Calculated properties

## Li₃Au [Fm3̄m, no. 225], +3% uniaxial deformation along [001]
PBEsol results
uniaxial normal stress (compression negative): 0.134 GPa

## ordered Sn₀.₅Ge₀.₂₅Si₀.₂₅ [P4̄m2, no. 115], +1% uniaxial deformation along [001]
PBEsol results
remark: doubtful
uniaxial normal stress (compression negative): 0.590 GPa